Computed values

indium aluminum antimonide InAl₂Sb₃ in P3m1, No. 156 | SevenNet-l3i5 (machine-learned potential) (remark: without LO-TO splitting) | highest Γ-point phonon frequency: 269 cm-1